Simulation summary

HISS+SOC run on Pb2SnSTe2 in P-3m1 finished: computed electronic gap between occupied and empty levels = 0.058 eV
r²SCAN run on In6GaAs7 in Cm, Te substituting for As (site 3 of 7), 1 in 21 finished: computed electronic gap between occupied and empty levels = 0.000 eV
LDA run on stannite Cu2ZnGeS4 in No. 121, point defect Co_Zn, 1 out of 4 finished: computed electronic gap between occupied and empty levels = 0.000 eV
HISS+SOC run on Ga5AlAs4Sb2 in No. 156, point defect Bi_Sb (next to 4 Ga), 1 out of 8 finished: computed electronic gap between occupied and empty levels = 0.046 eV